First-principles data

Calculations on RuCp2 adsorbed on Al-terminated RuAl(100) precovered with 3.1 CH3CH(CH2)CH3 per nm² (1.61 nm² cell) with optB88-vdW//rev-vdW-DF2 (remark: the same calculation in rev-vdW-DF2 missed its lab check on clean surfaces) yield a ΔE_ads (negative for stable adsorption) of -0.88 eV and an adsorption energy difference from the bare surface (positive if weaker) of -0.25 eV.
With rev-vdW-DF2//r2SCAN+rVV10, we obtain for atomic N adsorbed on zinc-blende ZnS(110), with one H2S for each top Zn, a third of them split into SH and H (coverage 0.82 per nm²) (remark: not checked against measurements; the surface is metastable, as it has a lower form; at best metastable, as a reacted form is lower in r2SCAN+rVV10) a binding energy to the surface (negative if bound) of -2.45 eV and an adsorption energy referenced to half a gas-phase N2 molecule of 2.71 eV.
With r2SCAN+rVV10//rev-vdW-DF2, we obtain for SiHF3 adsorbed on the Pt(111) surface (remark: the same calculation in rev-vdW-DF2 missed its lab check; some starts fell apart, so it may be short-lived) a ΔE_ads (negative for stable adsorption) of -0.34 eV and a formation energy E_f with respect to gaseous HF, SiH4 and H2 of -4.49 eV.
Calculations on Al(N(CH3)2)3 adsorbed on Al/Ni-terminated NiAl(110) precovered with 3.0 CH2CHCH2 per nm² (in-plane cell area 1.64 nm²) with r2SCAN+rVV10//rev-vdW-DF2 (remark: the same calculation in rev-vdW-DF2 missed its lab check on clean surfaces; the layer rearranges into a higher form than its reference, and a lower one may exist) yield a ΔE_ads (negative for stable adsorption) of -1.62 eV and an adsorption energy difference from the bare surface (positive if weaker) of 1.14 eV.
With optB88-vdW//rev-vdW-DF2, we obtain for SiH(CH3)3 adsorbed on the (0001) face of ruthenium with an existing adlayer of 2.5 acac/nm² (1.59 nm² cell, acac: acetylacetonate) (remark: the same calculation in rev-vdW-DF2 missed its lab check on clean surfaces) a ΔE_ads (negative for stable adsorption) of -0.66 eV.
With RPBE-D3//r2SCAN+rVV10, we obtain for SiMe3Cl adsorbed on fluorinated α-Al2O3(1-102), with 8.2 terminal F and 8.2 bridging F per nm² (molecularly adsorbed at 0.82 per nm²) (remark: not checked against measurements; the surface is metastable, as it has a lower form; a bond of the surface opens) a binding energy to the surface (negative if bound) of -0.99 eV.
Calculations on Rh(C2H4)2(acac) on Rh(111) with 10.2 H atoms nm⁻² preadsorbed (1.57 nm² cell, acac: acetylacetonate) with RPBE//rev-vdW-DF2 (remark: the same calculation in rev-vdW-DF2 missed its lab check on clean surfaces) yield a ΔE_ads (negative for stable adsorption) of 0.84 eV.
Calculations on acetylacetone (enol) adsorbed on Ge(100)-(2×1), with one SH and one H on each dimer, and every SH on the same side of the row (molecularly adsorbed at 0.78 per nm²) with rev-vdW-DF2//r2SCAN+rVV10 (remark: not checked against measurements) yield a binding energy to the surface (negative if bound) of -0.50 eV.
Calculations on incoming I atom adsorbed on Ir(111) with 11.6 F per nm² already on the surface (in-plane cell area 1.03 nm²) with r2SCAN+rVV10//rev-vdW-DF2 (remark: the same calculation in rev-vdW-DF2 missed its lab check on clean surfaces) yield a ΔE_ads (negative for stable adsorption) of -3.89 eV and an adsorption energy difference from the bare surface (positive if weaker) of -0.54 eV.
Calculations on CoCp(CO)2 adsorbed on bare bixbyite In2O3(111) (molecularly adsorbed at 0.56 per nm²) with r2SCAN+rVV10 (remark: not checked against measurements) yield a binding energy to the surface (negative if bound) of -1.31 eV.
Calculations on ZrCl4 adsorbed on fluorinated rutile GeO2(110), with 5.6 terminal F and 5.6 bridging F per nm² (coverage 0.93 per nm², intact) with r2SCAN+rVV10 (remark: not checked against measurements; depends on the slab's thickness) yield a binding energy to the surface (negative if bound) of -0.60 eV.
With optB88-vdW//rev-vdW-DF2, we obtain for MoO2(acetylacetonate)2 adsorbed on Mo(321) with an Al precoverage of 5.4 nm⁻² (1.67 nm² cell, acac: acetylacetonate) (remark: the same calculation in rev-vdW-DF2 missed its lab check on clean surfaces) a ΔE_ads (negative for stable adsorption) of -6.15 eV.
With rev-vdW-DF2, we obtain for Al(CH3CH(CH2)CH3)2Cl* on Al-terminated Ni2Al3(10-11) (remark: this method missed its lab check) a ΔE_ads (negative for stable adsorption) of -1.98 eV and an E_form using solid Al and CH4, HCl and H2 gases as references of 2.03 eV.
With rev-vdW-DF2, we obtain for SiH2I2 adsorbate on CoSi2(111) (Si termination) precovered with diisopropylacetamidinate at 1.3 nm⁻² (1.49 nm² cell, iPr-amd: N,N'-diisopropylacetamidinate) (remark: this method missed its lab check on clean surfaces) a ΔE_ads (negative for stable adsorption) of -0.54 eV.
With vdW-DF2, we obtain for dimethylamine adsorbed on clean TaC(100) (molecularly adsorbed at 0.78 per nm²) (remark: the same calculation in r2SCAN+rVV10 missed its lab check) a binding energy to the surface (negative if bound) of -1.09 eV.
With RPBE-D3//r2SCAN+rVV10, we obtain for MoCl5 adsorption on fluorinated rutile-phase SnO2(110) (4.7 F_t and 4.7 F_br per nm²) (molecularly adsorbed at 0.78 per nm²) (remark: not checked against measurements; the gap nearly closes, so it's sensitive to the cell and method; depends on the slab's thickness) a binding energy to the surface (negative if bound) of -0.93 eV.
Calculations on HNMe2 adsorbed on bare tetragonal W2N(001), of the β-Mo2N type (coverage 0.68 per nm², intact) with r2SCAN+rVV10 (remark: this method missed its lab check; the surface is metastable, as it has a lower form) yield a binding energy to the surface (negative if bound) of -1.81 eV.
With r2SCAN+rVV10, we obtain for Sn(NMe2)4 adsorbed on a free monolayer of h-BN (molecularly adsorbed at 0.74 per nm²) (remark: not checked against measurements) a binding energy to the surface (negative if bound) of -0.65 eV.
Calculations on CoCp2 adsorbed on bare β-Si3N4(0001) (molecularly adsorbed at 0.67 per nm²) with rev-vdW-DF2//r2SCAN+rVV10 (remark: not checked against measurements; partly dissociated, with a bond stretched by over 18%; the surface is metastable, as it has a lower form) yield a binding energy to the surface (negative if bound) of -3.90 eV.
Calculations on the ring species CH(SiCl3)CHCHCHCH adsorbed on HfSi(210) with Si as the outermost layer (b axis shortest, a axis longest) with rev-vdW-DF2 (remark: this method missed its lab check) yield a ΔE_ads (negative for stable adsorption) of -1.16 eV and a formation energy relative to HCl(g), SiH4(g), CH4(g) and H2(g) of 2.28 eV.
With ωB97M-V//r2SCAN+rVV10, we obtain for aniline adsorbed on α-cristobalite SiO2(101) with 4.9 NH2 per nm² (molecularly adsorbed at 0.61 per nm²) (remark: not checked against measurements; the surface is metastable, as it has a lower form) a binding energy to the surface (negative if bound) of -0.75 eV.
With rev-vdW-DF2, we obtain for IrF6 adsorbed on the H-precovered (7.8 nm⁻²), Al/Ir-terminated IrAl(110) surface (in-plane cell area 1.02 nm²) (remark: this method missed its lab check on clean surfaces; the layer rearranges into a higher form than its reference, and a lower one may exist; an adsorbed state may be short-lived) a ΔE_ads (negative for stable adsorption) of -4.27 eV.
Calculations on Co(CO)3(NO) adsorbed on Co/Si-terminated CoSi(100) precovered with 13.7 Si per nm² (1.17 nm² cell) with optB88-vdW//rev-vdW-DF2 (remark: the same calculation in rev-vdW-DF2 missed its lab check on clean surfaces; an adsorbed state may be short-lived) yield a ΔE_ads (negative for stable adsorption) of -1.84 eV.
Calculations on SiH2I2 on tetragonal WSi2(112), Si-terminated, precovered with N(CH3)2 (4.0 nm⁻²) (in-plane cell area 1.24 nm²) with rev-vdW-DF2 (remark: this method missed its lab check on clean surfaces) yield a ΔE_ads (negative for stable adsorption) of -0.38 eV and an adsorption energy difference from the bare surface (positive if weaker) of 0.26 eV.